Computed values

When a neutral Zr-on-Ga antisite in Zr4GaSnC2 (space group P-6m2) (32-atom cell, from the pure elements) is calculated with r²SCAN+SOC (remark: doubtful: it includes the strain energy of another functional's geometry), the defect formation energy is 1.9 eV.
We ran HSE06 hybrid DFT on a neutral vacant P site in ordered CsMg0.5Cd0.5P (space group P-4m2) (24-atom cell, from the pure elements) (remark: doubtful: it includes the strain energy of another functional's geometry) and found that its defect formation energy is 3.0 eV.
We ran DFT (PBEsol) on a neutral vacant Mn site in MnPt2Cu5 (space group Pbam) (32-atom cell, from the pure elements) and found that its defect formation energy is 1.6 eV.
We ran DFT (PBEsol) on a neutral Bi vacancy in AgBiOSe (space group P4/nmm) (32-atom cell, from the pure elements) and found that its defect formation energy is 3.1 eV.
We ran MACE-MPA-0 (machine-learned potential) on a neutral native O interstitial in In2TiO5 (space group Cmcm) (48-atom cell, from the pure elements) and found that its defect formation energy is 1.1 eV.
We ran r²SCAN+D3(BJ) on a neutral vacant Al site (site 3 of 4) in ordered Ga0.5Al0.5As0.125Sb0.875 (space group P1) (32-atom cell, from the pure elements) (remark: doubtful) and found that its defect formation energy is 2.7 eV.
When a neutral vacant Zn site (site 3 of 3) in Mg2CdZn3O6 (space group Pm) (24-atom cell, from the pure elements) is calculated with HSE06 hybrid DFT (remark: doubtful: it includes the strain energy of another functional's geometry), the defect formation energy is 7.0 eV.
When neutral antisite Sn on the Ga sublattice in La5Ga2Sn (space group I4/mcm) (32-atom cell, from the pure elements) is calculated with r²SCAN+SOC (remark: doubtful: it includes the strain energy of another functional's geometry), the defect formation energy is -0.6 eV.
We ran MACE-MPA-0 (machine-learned potential) on a neutral vacant In site (4-fold site) in ordered InGa0.5Al0.5O3 (space group P1) (30-atom cell, from the pure elements) and found that its defect formation energy is 6.8 eV.
We ran r2SCAN meta-GGA on a neutral Ir interstitial in Ba2Ir3AgSn4 (space group P-4m2) (30-atom cell, from the pure elements) and found that its defect formation energy is 1.3 eV.
We ran r²SCAN+D3(BJ) on neutral antisite Sb on the Ga sublattice (site 1 of 6) in Ga6P4AsSb (space group Pm) (24-atom cell, from the pure elements) (remark: doubtful: it includes the strain energy of another functional's geometry) and found that its defect formation energy is 2.8 eV.
We ran r2SCAN meta-GGA on a neutral vacant Zn site (site 2 of 4) in ScHf3Zn8 (space group P3m1) (36-atom cell, from the pure elements) and found that its defect formation energy is 2.1 eV.